Q: What does r2SCAN+U give for TiCo5Ca24O36 in #147?
A: The mean atomic volume is 12.2 Å3/atom.

Q: What does DFT-r2SCAN give for Cl_i in Zn2Pt9Sb in #123 (remark: with the framework broken)?
A: The Eb of one added Cl atom is -4.03 eV.

Task: estimate the r2SCAN+rVV10 result for the (01-18) facet of ordered Hg0.5Zn0.5S in #160.
Answer: surface energy σ 0.48 J m-2

Q: What does derived from HSE06, and from the study of doping limits (r2SCAN, against HSE06's band edges) give for tetragonal davemaoite (CaSiO3)?
A: The separation of the n-type and p-type Fermi-level pinning energies is 3.35 eV.